crystal & space group & functional & remark & mixing energy relative to KC$_4$N$_3$ and CsC$_4$N$_3$ in the P$\bar{1}$ structure [meV per atom] \\
\hline
CsKC$_8$N$_6$ & Cm & r2SCAN & doubtful: the cell and its end members may not have kept one structure & 2.985 \\